Calculated properties

With rev-vdW-DF2, we obtain for the reaction SiH2I2* → SiHI2* + H* on Si-terminated CoSi2(111) precovered with 4.0 (Cp) per nm² (1.49 nm² of surface per periodic cell) (remark: not checked against measurements; the layer rearranges into a higher form than its reference, and a lower one may exist) a reaction energy for separately adsorbed reactants and products of 0.31 eV.
Calculations on the SiF<sub>3</sub>I–MoSi<sub>2</sub>(110) adsorption system (tetragonal substrate, molybdenum/silicon surface termination) with r²SCAN+rVV10//rev-vdW-DF2 (remark: the same calculation in rev-vdW-DF2 missed its lab check on binding energies) yield a ΔG of adsorption at 200 °C and a pressure of 10 Pa, harmonic adsorbate model of 0.40 eV, a ΔG of adsorption at 300 °C and a pressure of 10 Pa, harmonic adsorbate model of 0.64 eV and a ΔG of adsorption at 400 °C and a pressure of 10 Pa, harmonic adsorbate model of 0.87 eV.
Calculations on the gas-phase dissociative ionization e⁻ + InEt(hmds) → InEt + hmds⁺ (rearranged) + 2 e⁻ (hmds: bis(trimethylsilyl)amido) with ωB97M-V//ωB97X-D3(BJ) (remark: not checked against measurements) yield a reaction threshold energy from thermochemistry at 0 K of 7.69 eV.
Calculations on the reaction between adsorbed CpTiCl3 and adsorbed Al(CH<sub>3</sub>)<sub>2</sub> to form adsorbed CpTiCl2 and Al(CH<sub>3</sub>)<sub>2</sub>Cl on γ-TiAl(110) with Al termination with rev-vdW-DF2 (remark: this method puts whole depositions too far uphill) yield a reaction energy for separately adsorbed reactants and products of -1.24 eV.